Calculated properties

Within LDA, a neutral O interstitial in Cu2Cr3SbSe8 [R-3m] (28-atom cell) is found to have a density of states N(E) averaged over approximately E_F ± 0.4 eV of 0.343 states/eV per atom, a spin polarization P close to the Fermi level of 41.87 %, a net spin magnetisation per cell of 16.17 Bohr magnetons and a maximum atom-resolved spin moment of 3.100 Bohr magnetons. Within r2SCAN, the point defect B_Ge in Ca2GeO4 [#70] (1/4 substitution) is found to have a theoretical largest eigenvalue gap in the neighborhood of the Fermi level of 3.643 eV and a theoretical energy gap between occupied and unoccupied states of 0.224 eV.